r²SCAN+U run on SrCaFeO4 (I4mm, No. 107) finished: EFG tensor eigenvalue V_zz for Sr = -3.51 ×10²¹ V/m², Sr-site field-gradient asymmetry parameter = 0.00, magnitude of the Sr quadrupole coupling constant = 25.9 MHz, highest zero-field quadrupole resonance frequency of the Sr nuclei = 4.32 MHz, EFG tensor eigenvalue V_zz for Ca = -1.73 ×10²¹ V/m², Ca-site field-gradient asymmetry parameter = 0.00
DFT (r2SCAN) run on Er2Mg2Ru (I4/mmm, No. 139) finished: EFG tensor eigenvalue V_zz for Mg = 0.03 ×10²¹ V/m², EFG tensor eigenvalue V_zz for Ru = 5.83 ×10²¹ V/m², Ru-site field-gradient asymmetry parameter = 0.00, magnitude of the Ru quadrupole coupling constant = 64.9 MHz, highest zero-field quadrupole resonance frequency of the Ru nuclei = 19.5 MHz
DFT (r2SCAN) run on Y4ZnBi (F-43m) finished: EFG tensor eigenvalue V_zz for Zn = 6.14 ×10²¹ V/m², Zn-site field-gradient asymmetry parameter = 0.00, magnitude of the Zn quadrupole coupling constant = 18.1 MHz, highest zero-field quadrupole resonance frequency of the Zn nuclei = 5.43 MHz, EFG tensor eigenvalue V_zz for Bi = -27.2 ×10²¹ V/m², Bi-site field-gradient asymmetry parameter = 0.00
DFT (r2SCAN) run on Cu4ScS4 (I-42m) finished: EFG tensor eigenvalue V_zz for Sc = 0.34 ×10²¹ V/m², Sc-site field-gradient asymmetry parameter = 0.00, magnitude of the Sc quadrupole coupling constant = 1.81 MHz, highest zero-field quadrupole resonance frequency of the Sc nuclei = 0.389 MHz, EFG tensor eigenvalue V_zz for S = -2.51 ×10²¹ V/m², S-site field-gradient asymmetry parameter = 0.04
DFT (r2SCAN) run on SrTiSiO5 (C2/c) finished: EFG tensor eigenvalue V_zz for Sr = 10.5 ×10²¹ V/m², Sr-site field-gradient asymmetry parameter = 0.44, magnitude of the Sr quadrupole coupling constant = 77.7 MHz, highest zero-field quadrupole resonance frequency of the Sr nuclei = 12.7 MHz, EFG tensor eigenvalue V_zz for Ti = -10.2 ×10²¹ V/m², Ti-site field-gradient asymmetry parameter = 0.28
DFT (r2SCAN) run on Ti6Sn2Si (P-62m, No. 189) finished: EFG tensor eigenvalue V_zz for Sn = 14.5 ×10²¹ V/m², Sn-site field-gradient asymmetry parameter = 0.00, EFG tensor eigenvalue V_zz for Si = -1.76 ×10²¹ V/m², Si-site field-gradient asymmetry parameter = 0.00
DFT (r2SCAN) run on La2Pd3Zn4In (P-4m2, No. 115) finished: EFG tensor eigenvalue V_zz for La = 3.51 ×10²¹ V/m², La-site field-gradient asymmetry parameter = 0.04, magnitude of the La quadrupole coupling constant = 17.5 MHz, highest zero-field quadrupole resonance frequency of the La nuclei = 3.74 MHz, EFG tensor eigenvalue V_zz for In = -7.72 ×10²¹ V/m², In-site field-gradient asymmetry parameter = 0.00
r²SCAN+rVV10 run on BaSn3I8 (R-3m, No. 166) finished: EFG tensor eigenvalue V_zz for Ba = 2.17 ×10²¹ V/m², Ba-site field-gradient asymmetry parameter = 0.00, magnitude of the Ba quadrupole coupling constant = 12.4 MHz, highest zero-field quadrupole resonance frequency of the Ba nuclei = 6.20 MHz, EFG tensor eigenvalue V_zz for Sn = 1.88 ×10²¹ V/m², Sn-site field-gradient asymmetry parameter = 0.38
r²SCAN+U run on Sr2FeMoO6 (I4/m) finished: EFG tensor eigenvalue V_zz for Sr = -5.38 ×10²¹ V/m², Sr-site field-gradient asymmetry parameter = 0.00, magnitude of the Sr quadrupole coupling constant = 39.7 MHz, highest zero-field quadrupole resonance frequency of the Sr nuclei = 6.61 MHz, EFG tensor eigenvalue V_zz for Fe = 3.64 ×10²¹ V/m², Fe-site field-gradient asymmetry parameter = 0.00
DFT (r2SCAN) run on Hf4CNS2 (P-3m1, No. 164) finished: EFG tensor eigenvalue V_zz for C = 0.45 ×10²¹ V/m², C-site field-gradient asymmetry parameter = 0.00, EFG tensor eigenvalue V_zz for N = -0.15 ×10²¹ V/m², N-site field-gradient asymmetry parameter = 0.00, magnitude of the N quadrupole coupling constant = 0.075 MHz, highest zero-field quadrupole resonance frequency of the N nuclei = 0.056 MHz
DFT (r2SCAN) run on Nb4C2AsP (P-6m2, No. 187) finished: EFG tensor eigenvalue V_zz for C = 0.32 ×10²¹ V/m², C-site field-gradient asymmetry parameter = 0.00, EFG tensor eigenvalue V_zz for As = -4.84 ×10²¹ V/m², As-site field-gradient asymmetry parameter = 0.00, magnitude of the As quadrupole coupling constant = 36.4 MHz, highest zero-field quadrupole resonance frequency of the As nuclei = 18.2 MHz
r²SCAN+rVV10 run on SnAs2Te4 (Cmcm, No. 63) finished: EFG tensor eigenvalue V_zz for Sn = 21.1 ×10²¹ V/m², Sn-site field-gradient asymmetry parameter = 0.30, EFG tensor eigenvalue V_zz for As = 2.11 ×10²¹ V/m², As-site field-gradient asymmetry parameter = 0.96, magnitude of the As quadrupole coupling constant = 15.9 MHz, highest zero-field quadrupole resonance frequency of the As nuclei = 9.07 MHz
DFT (r2SCAN) run on Ta3V2Ge3 (P63/mcm, No. 193) finished: EFG tensor eigenvalue V_zz for Ta = 2.37 ×10²¹ V/m², Ta-site field-gradient asymmetry parameter = 0.06, magnitude of the Ta quadrupole coupling constant = 181 MHz, highest zero-field quadrupole resonance frequency of the Ta nuclei = 38.9 MHz, EFG tensor eigenvalue V_zz for V = -3.96 ×10²¹ V/m², V-site field-gradient asymmetry parameter = 0.00
DFT (r2SCAN) run on AgScW2O8 (C2/c, No. 15) finished: EFG tensor eigenvalue V_zz for W = 26.3 ×10²¹ V/m², W-site field-gradient asymmetry parameter = 0.26
DFT (r2SCAN) run on La3Mg (Pm-3m, No. 221) finished: EFG tensor eigenvalue V_zz for La = 10.3 ×10²¹ V/m², La-site field-gradient asymmetry parameter = 0.00, magnitude of the La quadrupole coupling constant = 51.2 MHz, highest zero-field quadrupole resonance frequency of the La nuclei = 11.0 MHz, EFG tensor eigenvalue V_zz for Mg = 0.01 ×10²¹ V/m²
r²SCAN+rVV10 run on La5Ga2Bi2 (Cmce, No. 64) finished: EFG tensor eigenvalue V_zz for Ga = 4.96 ×10²¹ V/m², Ga-site field-gradient asymmetry parameter = 0.14, magnitude of the Ga quadrupole coupling constant = 20.5 MHz, highest zero-field quadrupole resonance frequency of the Ga nuclei = 10.3 MHz, EFG tensor eigenvalue V_zz for Bi = 10.8 ×10²¹ V/m², Bi-site field-gradient asymmetry parameter = 0.57
r²SCAN+rVV10 run on C6H12O2N2 (P-1, No. 2) finished: EFG tensor eigenvalue V_zz for O = -13.4 ×10²¹ V/m², O-site field-gradient asymmetry parameter = 0.51, magnitude of the O quadrupole coupling constant = 8.30 MHz, highest zero-field quadrupole resonance frequency of the O nuclei = 2.38 MHz, EFG tensor eigenvalue V_zz for N = -6.15 ×10²¹ V/m², N-site field-gradient asymmetry parameter = 0.29
r²SCAN+U run on Ba3Fe2MoO9 (P-3m1) finished: EFG tensor eigenvalue V_zz for Fe = 1.68 ×10²¹ V/m², Fe-site field-gradient asymmetry parameter = 0.00, EFG tensor eigenvalue V_zz for Mo = 0.45 ×10²¹ V/m², Mo-site field-gradient asymmetry parameter = 0.00, magnitude of the Mo quadrupole coupling constant = 0.239 MHz, highest zero-field quadrupole resonance frequency of the Mo nuclei = 0.072 MHz
DFT (r2SCAN) run on Hf3CPN (P-3m1) finished: EFG tensor eigenvalue V_zz for C = 0.50 ×10²¹ V/m², C-site field-gradient asymmetry parameter = 0.00, EFG tensor eigenvalue V_zz for P = 0.16 ×10²¹ V/m², P-site field-gradient asymmetry parameter = 0.00, EFG tensor eigenvalue V_zz for N = -0.43 ×10²¹ V/m², N-site field-gradient asymmetry parameter = 0.00
r²SCAN+rVV10 run on PtPS (Pbcn) finished: EFG tensor eigenvalue V_zz for P = -7.55 ×10²¹ V/m², P-site field-gradient asymmetry parameter = 0.99, EFG tensor eigenvalue V_zz for S = -12.5 ×10²¹ V/m², S-site field-gradient asymmetry parameter = 1, magnitude of the S quadrupole coupling constant = 21.0 MHz, highest zero-field quadrupole resonance frequency of the S nuclei = 12.1 MHz
DFT (r2SCAN) run on CaAl2SiO4(OH)4 (I41/a) finished: EFG tensor eigenvalue V_zz for Si = 0.82 ×10²¹ V/m², Si-site field-gradient asymmetry parameter = 0.00
r²SCAN+U+rVV10 run on TlSrFe2Cl8 (C2/m, No. 12) finished: EFG tensor eigenvalue V_zz for Tl = -9.90 ×10²¹ V/m², Tl-site field-gradient asymmetry parameter = 0.34, EFG tensor eigenvalue V_zz for Sr = -4.52 ×10²¹ V/m², Sr-site field-gradient asymmetry parameter = 0.29, magnitude of the Sr quadrupole coupling constant = 33.3 MHz, highest zero-field quadrupole resonance frequency of the Sr nuclei = 5.52 MHz
DFT (r2SCAN) run on YPtIn (P-62m, No. 189) finished: EFG tensor eigenvalue V_zz for Y = 3.03 ×10²¹ V/m², Y-site field-gradient asymmetry parameter = 0.22, EFG tensor eigenvalue V_zz for In = -3.35 ×10²¹ V/m², In-site field-gradient asymmetry parameter = 0.95, magnitude of the In quadrupole coupling constant = 62.5 MHz, highest zero-field quadrupole resonance frequency of the In nuclei = 9.60 MHz
DFT (r2SCAN) run on CaRh2Al2 (P4/nmm) finished: EFG tensor eigenvalue V_zz for Ca = -0.13 ×10²¹ V/m², Ca-site field-gradient asymmetry parameter = 0.00, magnitude of the Ca quadrupole coupling constant = 0.123 MHz, highest zero-field quadrupole resonance frequency of the Ca nuclei = 0.026 MHz